Simulation summary

## C2/m BaBiO3(111) on P21/c As2Se3(010), fit 2
r2SCAN+rVV10 results
separation work: 0.598 J m⁻²
shortest film–substrate distance: 1.73 Å
interfacial dipole: -0.617 eV

## Fm-3m LiI(110) on I-42d CuGaSe2(101)
r2SCAN+rVV10 results
separation work: 0.470 J m⁻²
shortest film–substrate distance: 2.47 Å
interfacial dipole: -0.438 eV

## RbCl (110) [Fm-3m]/Al2O3 (01-12) [R-3c]
r2SCAN+rVV10 results
separation work: 0.534 J m⁻²
shortest film–substrate distance: 2.38 Å
interfacial dipole: -1.26 eV

## Im-3m Li(110) on P-6m2 TaN(10-10)
r2SCAN+rVV10 results
separation work: 2.05 J m⁻²
shortest film–substrate distance: 2.17 Å
ΔΦ (Li relative to TaN): -2.20 eV

## Ia-3 Gd2O3(110) on P-4m2 InGaSb2(112) [zincblende (110)]
r2SCAN+rVV10 results
separation work: 0.538 J m⁻²
shortest film–substrate distance: 2.12 Å
interfacial dipole: -1.11 eV

## TaSi2 (0001) [P6_422]/NbSi2 (0001) [P6_222], lattice match 2
r2SCAN+rVV10 results
separation work: 5.31 J m⁻²
shortest film–substrate distance: 2.55 Å
ΔΦ (TaSi2 relative to NbSi2): 0.226 eV

## Pd3Sn (110) [Pm-3m]/ZrNi3 (10-10) [P6_3/mmc]
r2SCAN+rVV10 results
separation work: 3.43 J m⁻²
shortest film–substrate distance: 2.33 Å
ΔΦ (Pd3Sn relative to ZrNi3): -0.575 eV

## Al2O3 (0001) [R-3c]/MoS2 (0001) [P6_3/mmc]
r2SCAN+rVV10 results
separation work: 0.436 J m⁻²
shortest film–substrate distance: 2.77 Å
interfacial dipole: 0.626 eV

## Pm-3m CuAu3(100) on Fm-3m TiC(100)
r2SCAN+rVV10 results
separation work: 2.61 J m⁻²
shortest film–substrate distance: 1.95 Å
ΔΦ (CuAu3 relative to TiC): 0.329 eV

## Hf (0001) [P6_3/mmc]/Y3Ge4 (001) [Cmcm]
r2SCAN+rVV10 results
separation work: 2.95 J m⁻²
shortest film–substrate distance: 2.71 Å
ΔΦ (Hf relative to Y3Ge4): 0.252 eV

## Al (111) [Fm-3m]/YAlO3 (100) [Pnma]
r2SCAN+rVV10 results
remark: this method failed a lab check: work of separation
separation work: 1.12 J m⁻²

## ZnSe (110) [F-43m]/AgGaSe2 (101) [I-42d]
r2SCAN+rVV10 results
separation work: 0.562 J m⁻²
shortest film–substrate distance: 2.45 Å
interfacial dipole: 0.0604 eV

## Na2S (110) [Fm-3m]/CuInSe2 (110) [I-42d]
r2SCAN+rVV10 results
separation work: 0.617 J m⁻²
shortest film–substrate distance: 2.51 Å
interfacial dipole: -1.36 eV

## Ga2AsP (001) [P-4m2] [zincblende (100)]/CaO (100) [Fm-3m]
r2SCAN+rVV10 results
separation work: 0.895 J m⁻²
shortest film–substrate distance: 1.96 Å
interfacial dipole: 2.68 eV

## GaAs (100) [F-43m]/Al2O3 (100) [C2/m]
r2SCAN+rVV10 results
separation work: 0.507 J m⁻²
shortest film–substrate distance: 2.12 Å
interfacial dipole: 0.988 eV

## NbN (100) [Fm-3m]/GaS (0001) [P6_3/mmc]
r2SCAN+rVV10 results
remark: this method failed a lab check: work of separation
separation work: 0.753 J m⁻²